Simulation summary

| Formula | System | Functional | Remark | Initial-state O 1s core-level binding energy shift relative to the O average in the defect-free film [eV] | Initial-state O 1s core-level binding energy shift relative to the same atom in the defect-free structure [eV] |
|---|---|---|---|---|---|
| amorphous InGaZnO$_4$ | O atom (bonded to 2 In, 1 Ga and 1 Zn; 3.87 Å from the defect) at interstitial H (charge +1; as a hydroxyl; nearest metals Zn at 2.5 Å, In at 2.6 Å, Ga at 3.0 Å, In at 3.0 Å and In at 3.2 Å) | r²SCAN | not checked against measurements; a learned potential made the glass; includes a lasting rearrangement of the glass; without the cell's charged background, about 0.2 eV higher per unit of positive charge; with the core hole its sign may differ | 0.48 | 0.29 |